Calculations on a C substitutional on O neighboring an O vacancy (CO–VO) in HfO₂ (No. 29) (charge +3, spin 1/2, on the O site with 3 Hf at a mean 2.10 Å and the O site with 4 Hf at a mean 2.18 Å, about C1 symmetry, nucleus: O with 1 C at 1.40 Å and 3 Hf at 2.07 to 2.61 Å, 1.4 Å from the atom with the most spin) with DD-PBE0 on HSE06 geometries (remark: the electron may be partly the host's own) yield a ¹⁷O isotropic hyperfine coupling constant of -11.3 MHz, an A_dip(¹⁷O) (A∥ = A_iso + 2A_dip) of -18.3 MHz, a nuclear quadrupole coupling constant of ¹⁷O of -7.06 MHz and an atomic spin population (Voronoi partitioning) of 0.106 electrons.